First-principles data

alpha-quartz SiO2(0001) bearing 9.7 geminal silanol groups per square nanometer, Al atom (bonded to O and 2 C, and to O of the surface) of intact adsorbed AlMe2(OiPr), 0.70 nm⁻² coverage; r2SCAN ΔSCF on r2SCAN+rVV10 geometries (remark: its lab check passed, but had no case like this; its calibration, in a metal, may not carry over); Al 2p3/2 core-electron binding energy (CEBE) from the adsorbate-free substrate's vacuum level on a scale anchored to one measured line 78.54 eV
monoclinic (P21/c) ZrO2 with C on 6.25% of the cation sites, stress-free, one quasi-random Zr30C2O64 cell; GGA-PBEsol (remark: not checked against measurements); shortest edge length of the pseudo-cubic unit cell 5.160 Å; intermediate pseudo-cubic cell parameter 5.171 Å; longest pseudocubic lattice parameter 5.316 Å
amorphous In-Ga-Zn-O (In:Ga:Zn = 2:2:1), O atom (bonded to 2 In and 2 Zn at 1.97 to 2.19 Å), melt-quench model no. 5, without defects; HSE06 on r2SCAN geometries (remark: such values missed their lab check; a learned potential made the glass); nuclear quadrupole coupling constant C_Q of ¹⁷O -3.10 MHz
low-density amorphous InGaZnO4 (4.75 g/cm³), O atom (bonded to 1 In and 2 Ga; 3.06 Å from the defect) at interstitial H (charge -1; as H on metal; nearest metals Ga at 1.6 Å, In at 2.3 Å, Zn at 2.7 Å, Ga at 3.0 Å and Ga at 3.0 Å); HSE06 on r2SCAN geometries (remark: such values missed their lab check; a learned potential made the glass; usually not the lowest form at this charge; includes a lasting rearrangement of the glass); nuclear quadrupole coupling constant C_Q of ¹⁷O 6.06 MHz
4H-SiC:Sb (P63mc, [Sb] = 1.3×10²¹ cm⁻³, 2.78% of C sites), neutral dopant in a periodic supercell, hexagonal site with 4 Si neighbors, undoped r2SCAN lattice parameters, 3m site symmetry, without SOC; LAK on r2SCAN geometries (remark: not checked against measurements; another form is close in energy, and other methods may prefer it); penetration of the Fermi level into the rigid conduction band of the undoped host filled with as many electrons 0.370 eV; Fermi-level DOS of the undoped crystal in the rigid-band approximation (RBA) at the same electron density n 7.9e+21 per eV per cm³
gas-phase DI channel e⁻ + RuF5 → 2e⁻ + RuF4⁺ + F; ωB97M-V//ωB97X-D3(BJ) (remark: not checked against measurements; a ground state's spin is unsure); thermodynamic threshold (T = 0 K) 14.06 eV
elementary step CH3CHO* → CH3CO* + H* on the Ni-terminated (100) surface of δ-Ni2Si (axes b < a < c); harmonic transition-state theory on optB88-vdW//rev-vdW-DF2 (remark: the same calculation in rev-vdW-DF2 missed its lab check on barriers); log10 of the rate constant of the forward reaction in s⁻¹ at 200 °C 10.6; log10 of the rate constant of the forward reaction in s⁻¹ at 300 °C 10.9; log10 of the rate constant of the forward reaction in s⁻¹ at 400 °C 11.1; log10 of the backward rate constant in site⁻¹ s⁻¹ at 300 °C and unit coverages 9.1; base-10 logarithm of the reactive sticking coefficient at 300 °C 0.0
interstitial O in a stack of amorphous Al2O3 between TiN(001) electrodes, 2.5 Å inside the electrode from interface 1, 8.6×10¹³ per cm²; LAK (remark: one site in one model; the defect moves or rebonds away from this site; includes a wider rearrangement of the stack; only its sign was checked against measurements); electron Schottky barrier shift (positive if the effective work function rises) -0.09 eV
NH2/NH-terminated β-Si3N4(10-10) (4.5 NH2 nm⁻², 4.5 NH nm⁻²), band of the wag of NH2 bonded to Si (mixed with the motion of the slab's own bonds; Si-N stretch of NH2 bonded to Si; 6 modes per cell), cell area 1.3 nm²; r2SCAN+rVV10 (remark: such values missed their lab check in r2SCAN+rVV10; less sure, as it couples to atoms that were held); position of the band's lowest-lying mode in the harmonic approximation 704 cm^-1; harmonic frequency ω of the band's highest-frequency mode 732 cm^-1
first intermediate in the aqueous cleavage of the Sn-O bond of Sn(OH)3-OSn(OH)2CH3 (a cluster model of a tin-oxo resist) by HF with H3O⁺, 3 further explicit waters, etchant at 1 mol/L, its parts already together, a path on which the metal first binds the new group; at this point: with the bond whole and a new group other than water on the metal; ωB97M-V/SMD//B3LYP-D4; Wiberg bond index (WBI) for the Sn-O bond to the departing group 0.59; net atomic charge of the tin centre from intrinsic atomic orbitals 1.98 e; IAO atomic charge on the departing O atom -1.00 e; Wiberg bond index (WBI) for the new Sn-F bond 0.42
c-CH(SiI3)CHCHCHCH on NiSi(111) with mixed Ni/Si termination; rev-vdW-DF2; closest C(ads)–Si(surf) contact 1.93 Å; closest C(ads)–Ni(surf) contact 2.21 Å; longest I–Si bond in the adsorbed species 2.47 Å; internal Si-C bond length of the adsorbate 1.89 Å; r_max(C–C), adsorbate-internal bonds 1.55 Å
gas-phase dissociative electron attachment e⁻ + InMe(OAc) → InMe⁻ + OAc; PBE0-D3(BJ)//ωB97X-D3(BJ) (remark: not checked against measurements); thermodynamic threshold (T = 0 K) 2.55 eV
monoclinic (P21/c) ZrO2 with La on 12.5% of the cation sites, Ti on 6.25% of the cation sites and compensating vacancies on 3.12% of the O sites, stress-free, one quasi-random Zr26La4Ti2O62 cell; HSE06 on r2SCAN+rVV10 geometries (remark: not checked against measurements; the polar phase is strongly distorted); relative energy (polar Pca2_1 phase = 0) -21.8 meV per formula unit
splitting of Mo(C6H6)2* into co-products Mo(C6H6)* and C6H6* on the (110) face of molybdenum; optB88-vdW//rev-vdW-DF2 (remark: the same calculation in rev-vdW-DF2 missed its lab check; the path may rise further; only an estimate, as no saddle converged); barrier height from the adsorbed reactant to the transition state 0.05 eV; transition-state level on the energy profile, with the gas-phase reactant as zero -1.83 eV
Al7BN8 (No. 8), Zr on the Al site, ordered compound, not a random alloy, Wyckoff site 4b, 4 × N at d_avg = 1.90 Å; HSE06 hybrid DFT (remark: less sure for a partly filled d or f shell; the host's gap may be too narrow; this method missed its lab check); (1+/0) level relative to the valence band maximum 3.66 eV; donor ionization energy (1+/0) 1.40 eV; acceptor ionization energy (0/1-) 4.11 eV; (0/1-) level's depth below the conduction band minimum 0.94 eV
TaAs (No. 109), free-standing wire, 0.95 nm across and running along [110],, 20-atom Ta10As10 repeat unit; r2SCAN meta-GGA (remark: not checked against measurements; partly reconstructed from the ideal cut); energy ΔE above the bulk crystalline phase (T = 0 K) 0.674 eV atom⁻¹; (E − E_bulk)/A at 0 K (A the nominal surface area) 1.48 J/m^2
bare Cu(111), reaction Ru(EtCp)2 → C14H17Ru* + H* (by C-H scission; Ru(EtCp)2 = bis(ethylcyclopentadienyl)ruthenium) at a full inhibitor layer of methanethiol (bound by MeSH → CH3S* + ½ H2; 6.1 per nm²), 1.48 nm² cell, gas at 10 Pa; transition-state theory on rev-vdW-DF2//r2SCAN+rVV10 (remark: not checked against measurements; a surface atom is drawn up, over an unknown barrier; an unconfirmed saddle; assumes that the H is carried off; with estimated vibrations); base-10 logarithm of the per-site net rate in s⁻¹ at 150 °C, assuming no competing reactions -17.0; base-10 logarithm of the per-site net rate in s⁻¹ at 250 °C, assuming no competing reactions -13.9; base-10 logarithm of the per-site net rate in s⁻¹ at 350 °C, assuming no competing reactions -11.7
amorphous In-Ga-Zn-O (In:Ga:Zn = 5:1:6), Zn atom (bonded to 4 O; 3.70 Å from the defect) at an O vacancy holding one H (charge +1; as H on metal; the missing O was bonded to 4 In; nearest metals In at 1.9 Å, In at 2.3 Å, In at 2.3 Å, In at 2.4 Å and In at 3.8 Å); r2SCAN meta-GGA (remark: not checked against measurements; a learned potential made the glass; without the cell's charged background, about 0.2 eV higher per unit of positive charge; with the core hole its sign may differ); initial-state Zn 1s core-level shift (CLS) from the mean Zn binding energy in the defect-free film 0.20 eV; initial-state Zn 1s core-level binding energy shift relative to the same atom in the defect-free structure 0.06 eV
a free-standing (010) film of 3 cation layers cut from θ (C2/m) Al2O3, indexed on a 11.8 × 2.9 × 5.6 Å cell, bare; one-shot HSE06 on r2SCAN+rVV10 orbitals and geometries (remark: not checked against measurements; the film left that phase as it relaxed, and what it became depends on the search; the k-mesh can miss a band edge); ionisation potential averaged over the two faces 8.70 eV; electron affinity χ (two-surface average) 3.12 eV; calculated E_gap (counting any surface states) 5.58 eV
HCl adsorbed at 1.1 nm⁻² on hydroxylated bixbyite In2O3(111) bearing 3.4 bridge-bonded OH per nm², 1.78 nm² surface cell; r2SCAN+rVV10 (remark: a rebuilt layer, which a real surface needn't reach); mean Bader charge of added Cl bonded to 1 In -0.70 e; mean Cl-In bond length for added chlorine bonded to 1 In 2.528 Å
amorphous In-Ga oxide (In:Ga = 1:1), O atom (bonded to 2 In and 1 Ga; 2.86 Å from the defect) at an O vacancy holding one H (charge +1; as H on metal; the missing O was bonded to 1 In and 2 Ga; nearest metals Ga at 1.7 Å, In at 2.2 Å, Ga at 2.8 Å, In at 3.4 Å and Ga at 3.6 Å); r2SCAN meta-GGA (remark: such values missed their lab check; a learned potential made the glass; includes a lasting rearrangement of the glass); nuclear quadrupole coupling constant C_Q of ¹⁷O 5.40 MHz; quadrupolar asymmetry parameter η_Q 0.24
LuIr3B2 (No. 191), r2SCAN-optimized geometry; GGA-PBEsol; (ρ₀λ)_a, constant mean free path 25.6 ×10⁻¹⁶ Ω m²; ρλ along the c axis at constant λ 8.44 ×10⁻¹⁶ Ω m²; resistivity times electron mean free path (same λ for all states, from the directional mean of the conductivity) 15.3 ×10⁻¹⁶ Ω m²
amorphous In-Ga-Zn-O (In:Ga:Zn = 1:1:4), Ga atom (bonded to 4 O; 2.48 Å from the defect) at interstitial H (charge +1; as a hydroxyl; nearest metals Zn at 2.3 Å, Ga at 2.5 Å, Zn at 2.5 Å, In at 2.6 Å and Zn at 2.9 Å); HSE06 on r2SCAN geometries (remark: such values missed their lab check; a learned potential made the glass; includes a lasting rearrangement of the glass); ⁷¹Ga quadrupole coupling constant (C_Q) 8.5 MHz
isolated neutral Mg–Lu atom pair, lowest-energy state found, μ > 0 for Lu(δ+) polarity; scalar-relativistic r2SCAN; dipole moment at a separation of 1.2 Å 2.84 D; dipole moment at a separation of 1.3 Å 2.72 D; dipole moment at a separation of 1.4 Å 0.73 D; dipole moment at a separation of 1.5 Å 0.67 D; dipole moment at a separation of 1.6 Å 0.67 D; dipole moment at a separation of 1.8 Å 0.81 D